{"formula": "Fr2Rb2CuAg3Te4", "sg": "Cm", "xc": "r2SCAN+rVV10", "formation energy [eV per atom]": -0.7}
{"formula": "Cd3Zn2SSe4", "sg": "R3m, no. 160", "xc": "Stillinger-Weber (force field)", "remark": "without LO-TO splitting", "highest zone-center phonon [cm⁻¹]": 369}